First-principles data

| compound | case | functional | remark | result |
|---|---|---|---|---|
| w-Al0.67Sc0.33N(0001) capacitor (Pt(111) electrodes, shorted, V = 0) | 16 cation planes thick, ordered alloy with zigzag chains of the rarer cation, fcc Pt strained to fit the film, abrupt single-domain model, at the interface that the polarization points away from | r2SCAN+rVV10 | not checked against measurements | areal density of N(film)–Pt(electrode) contacts 10.9 per nm²; d_min(N_film–Pt_electrode) 2.09 angstrom; avg. contact length, film N to electrode Pt 2.12 angstrom; areal density of Sc(film)–Pt(electrode) contacts 14.5 per nm²; d_min(Sc_film–Pt_electrode) 2.66 angstrom; avg. contact length, film Sc to electrode Pt 3.32 angstrom |
| w-AlN(0001) capacitor (Pt(111) electrodes, shorted, V = 0) | 16 cation planes thick, fcc Pt strained to fit the film, abrupt single-domain model, at the interface that the polarization points away from | r2SCAN+rVV10 | not checked against measurements; an electrode reconstructed | areal density of N(film)–Pt(electrode) contacts 12.0 per nm²; d_min(N_film–Pt_electrode) 2.16 angstrom; avg. contact length, film N to electrode Pt 2.16 angstrom; areal density of Al(film)–Pt(electrode) contacts 28.0 per nm²; d_min(Al_film–Pt_electrode) 2.78 angstrom; avg. contact length, film Al to electrode Pt 3.00 angstrom |
| shorted capacitor of wurtzite Al0.67Sc0.33N (0001) on Pt(111) and under Ti-ended TiN(111) | 8 cation planes thick, ordered alloy with zigzag chains of the rarer cation, fcc Pt and rock-salt TiN strained to fit the film, abrupt single-domain model, polarized toward the top interface, at the interface that the polarization points away from | r2SCAN+rVV10 | not checked against measurements; the top electrode is strained by up to 5.6% | areal density of N(film)–Pt(electrode) contacts 10.9 per nm²; d_min(N_film–Pt_electrode) 2.09 angstrom; avg. contact length, film N to electrode Pt 2.12 angstrom; areal density of Sc(film)–Pt(electrode) contacts 14.5 per nm²; d_min(Sc_film–Pt_electrode) 2.66 angstrom; avg. contact length, film Sc to electrode Pt 3.32 angstrom |